First-principles data

r²SCAN+rVV10 predicts that Sn(NMe2)4 adsorbed on bare Pt(111) (adsorbed as the whole molecule, 0.94 per square nanometre) (remark: partly dissociated, with a bond stretched by over 18%) has a shortest bond from adsorbate Sn to surface Pt of 2.71 Å, a shortest bond from adsorbate N to surface Pt of 2.08 Å, a largest change in Sn-N bond length on adsorption of 0.372 Å and a largest change in C-N bond length on adsorption of 0.013 Å.